Simulation summary

formula  system  method  hole effective mass (harmonic mean over directions) [m_e]
anatase-type tin dioxide  -1.2% biaxial strain in the (001) plane  PBE+D3  4.803